Calculated properties

| compound | symmetry | system | method | remark | work function Φ [eV] | measured |
|---|---|---|---|---|---|---|
| CaSi2 | - | (11-20) film, about 10 Å thick, with Sr for the outermost Ca | DFT-PBE | - | 3.4 | - |
| BiSbSTe2 | - | Sb_Te^{×} (next to 1 Bi and 2 Sb) in a sheet, 20-atom simulation cell | optB86b-vdW | - | 5.4 | - |
| HfTi2V2N5(001) surface | Immm | 22.4 Å thick film | DFT-PBEsol | - | 3.1 | - |
| full-Heusler Ni2MnSn(110) surface | - | 8.4 Å thick film | DFT (LDA) | - | 4.7 | - |
| HfTiC(11-20) surface | R3m | 4.7 Å thick film | DFT (LDA) | - | 3.6 | - |
| BiSb3S3Te3 | - | Mg_Sb (site 2 of 3) in a sheet, on 1 of 6 sublattice sites | DFT-PBEsol | doubtful | 5.4 | - |
| WReSe4 | P-1 | 2D slab, 1 ML | PBE+D3(BJ) | - | 4.8 | - |
| ScZn2(001) surface | I41/amd | 17.7 Å thick film | DFT (LDA) | - | 3.6 | - |
| LiAg2Ge | - | thin film exposing the (110) face, ~9 Å thick | DFT (LDA) | - | 4.5 | - |
| CoNiGeSi | P21/m | (001) surface, 5.9 Å film | DFT-r2SCAN | - | 4.4 | - |
| PdAuSn8 | - | thin film exposing the (010) face, approximately 12 Å thick, indexed in the ordered unit cell, with In on the outermost Sn sites | DFT-PBE | - | 3.9 | - |
| ThCd2 | - | thin film exposing the (11-20) face, roughly 8 Å in thickness, outermost Th sites occupied by La | DFT-r2SCAN | - | 3.7 | - |
| MoReS4 | C2/m | 2D slab, 2 ML | PBE+D3(BJ) | - | 4.4 | - |
| CaIn(100) surface | I4/mmm | 7.3 Å thick film | DFT-PBEsol | - | 3.9 | - |
| AgCu6 | C2/m | (001) surface, 17.2 Å film | DFT (LDA) | - | 4.5 | - |
| W2MoSi6 | C222 | (001) surface, 13.2 Å film | DFT-r2SCAN | - | 4.2 | - |
| Pd2Au(001) surface | Cmcm | 4.0 Å thick film | DFT-PBEsol | - | 5.3 | - |
| MoPt2 | - | thin film exposing the (001) face, roughly 12 Å in thickness, outermost Pt sites occupied by Ag | SCAN | - | 4.7 | - |
| B2 TiFe(110) surface | - | 8.2 Å thick film | DFT-PBEsol | doubtful | 4.6 | - |
| CoCu(11-20) surface | P-6m2 | 5.0 Å thick film | DFT-PBE | - | 4.4 | - |
| Zn3Si2GeS9 | - | 2D slab | DFT-PBEsol | doubtful | 6.6 | - |
| CaBi2 | - | thin film exposing the (001) face, roughly 9 Å in thickness, outermost Ca sites occupied by Ba | DFT-PBEsol | - | 2.7 | - |
| MoSeTe | Pnma | 2D slab, 1 ML | r²SCAN+rVV10 | - | 4.7 | - |
| niobium (Nb) | - | (110) face, 11.7 Å thick film | DFT-PBE | - | 4.5 | work function 4.33 eV ((110) face, photoelectric) |